Calculated properties

Compound & Space group & Case & Method & Remark & Result \\
\hline
NH3 adsorbed on bare MgO(100) & - & coverage 0.71 per nm², intact & r2SCAN+rVV10 & - & net Bader charge of the adsorbate 0.00 e; adsorption-induced vacuum level shift -0.49 eV \\
aqueous cleavage of the Si-Si bond of SiH-Si at a corner of a ten-atom cage cut from silicon and capped with H, as on a (111) face (a cluster model of silicon) by F⁻ & - & explicit solvation by 3 further H2O, 1 mol dm⁻³ etchant, by an associative mechanism & ωB97M-V/SMD//B3LYP-D4 & this method missed its lab check & contribution of the gas-phase electronic energy to Δ‡G at T = 25 °C -55.3 kJ mol⁻¹; continuum solvation term of the activation Gibbs energy ΔG‡ at 25 °C 103.5 kJ mol⁻¹; ΔZPE‡ at 25 °C -4.4 kJ mol⁻¹; thermal enthalpy contribution to ΔG‡ at 25 °C -1.7 kJ mol⁻¹; entropic contribution (−TΔS‡) to the Gibbs free energy of activation at 25 °C 61.4 kJ mol⁻¹ \\
reaction SbO2F(g) + e⁻ → SbO2(g) + F⁻(g) & - & - & CCSD(T)//ωB97X-D3(BJ) & not checked against measurements & thermodynamic threshold energy at 0 K 0.57 eV \\
the aqueous cleavage of the Si-N bond of Si(NH2)F2-NH2 (a cluster model of silicon nitride) by H3PO4 & - & 3 further explicit waters, etchant at 1 mol/L, associative path & ωB97M-V/SMD//B3LYP-D4 & this method missed its lab check; the change with temperature is unreliable; ωB97M-V's Si-N barriers are far below those from measured etch rates & Gibbs free energy barrier at 80 °C (largest rise from the reactants or any preceding minimum) 53.7 kJ mol⁻¹; lg(k/s⁻¹) per bond from Eyring theory at 80 °C and c(etchant) = 1 mol/L 4.9; Gibbs free energy barrier at 160 °C (largest rise from the reactants or any preceding minimum) 54.2 kJ mol⁻¹; lg(k/s⁻¹) per bond from Eyring theory at 160 °C and c(etchant) = 1 mol/L 6.4 \\
amorphous oxide with a metal composition of In:Ga:Zn = 2:1:1 & - & In atom (neighbours O at 2.02, 2.13, 2.16, 2.18 and 2.20 Å; H at 2.09 Å; nearest metal Zn at 2.88 Å; 2.09 Å from the defect) at an O vacancy holding two H (charge +1; as two H on metals; the missing O was bonded to 1 In, 1 Ga and 1 Zn; nearest metals Zn at 1.7 Å, Ga at 2.0 Å, In at 2.3 Å, Ga at 2.8 Å and Zn at 3.6 Å) & r2SCAN & a learned potential made the glass; the structure isn't a minimum in HSE06; this method's Ga and In couplings were 30 to 70% too small in two measured radicals; the isotropic part lacks core polarization; this form is never the stable one in HSE06 & ¹¹⁵In hyperfine tensor average (Axx + Ayy + Azz)/3 -53.5 MHz; A_min(¹¹⁵In) (hyperfine principal value of smallest magnitude) -37.9 MHz; ¹¹⁵In HFCC (intermediate-magnitude principal component) -59.8 MHz; largest-magnitude principal value of the ¹¹⁵In hyperfine tensor -62.8 MHz \\
gas-phase ion-pair formation e⁻ + MgCl(SMe) → Mg(SMe)⁺ + Cl⁻ + e⁻ & - & - & CCSD(T)//ωB97X-D3(BJ) & not checked against measurements & thermodynamic threshold energy at 0 K 8.31 eV \\
the aqueous equilibrium [MoO2Cl(OH)(H2O)2] ⇌ [MoO3Cl]⁻ + 2 H2O + H⁺ & - & - & ωB97M-V/SMD//B3LYP-D4 with 12 explicit outer waters & this method missed its lab check; the method's mean absolute error on like measurements is 1.6 log units & negative base-10 logarithm of the acid dissociation constant at 25 °C 5.4; standard reaction Gibbs energy at 25 °C 31.0 kJ mol⁻¹ \\
HBr on an a-InGaZnO4 surface with an OH density of 6.9 nm⁻² & - & molecular adsorption, coverage 0.86 nm⁻² & RPBE-D3//r2SCAN+rVV10 & not checked against measurements; one small patch, and a learned potential made the glass; the surface is metastable, as it has a lower form; at best metastable, as a reacted form is lower in r2SCAN+rVV10 & energy of adsorption, negative when adsorption is favorable -0.44 eV \\
a-TiO2 (4.1 OH/nm²) & - & tetrakis(dimethylamido)hafnium adsorbed on a full inhibitor layer of butanethiol (bound by BuSH + OH* → C4H9S* + H2O; 2.7 per nm²), less one molecule per cell,, 1.46 nm² periodic slab model & optB88-vdW//r2SCAN+rVV10 & not checked against measurements; one patch of a glass that a learned potential made & energy change on adsorption of the intact molecule (negative if bound) -2.02 eV \\
θ-copper dialuminide & I4/mcm & substitutional Li impurity at the Al site (Li_Al) & RPBE & not checked against measurements & V_rel 0.0 Å3; slope of the defect formation energy versus biaxial strain in the (001) plane (tensile positive) -19 meV/%; ∂E_form/∂ε for [100] uniaxial loading with free lateral relaxation, tensile strain positive -6 meV/% \\
bare Rh(111) surface & - & S atom (bonded to C, and to Rh of the surface) of intact adsorbed COS, coverage 1.01 × 10¹⁴ cm⁻² & RPBE ΔSCF on r2SCAN+rVV10 geometries & its lab check passed, but had no case like this; at best metastable, as a reacted form is lower & binding energy of the S 2p3/2 photoemission line (zero at the Fermi level, calibrated using one measured line) 163.44 eV \\
chlorine interstitial in the subsurface region of Cu(111) & - & 2.0 chlorine atoms per nm², in the most stable of the sites lying 2.15 to 4.3 Å under the surface & rev-vdW-DF2 & a whole plane shifted sideways, so it may depend on the slab's size; metastable, as a structure with a displaced host atom lies lower & max. host atom displacement 1.43 Å; host-lattice strain energy 3.67 eV \\